Computed values

zinc-blende gallium bismuthide was studied in DFT-r2SCAN, where its B0 equals 43 GPa.